First-principles data

H interstitial defect in the vicinity of the monoclinic HfO2(001)/a-SiO2 interface, 3.2 Å into the amorphous SiO2 from interface 2, bonded to 1 O at charge +1, bonded to 1 Si at charge -1 by TASK (remark: one site in one model; shallow levels aren't counted; its depth differs with its charge) -> most stable charge state for EF at the valence band maximum of monoclinic HfO2 1 e, most stable charge state with the Fermi level at the conduction-band minimum of monoclinic HfO2 -1 e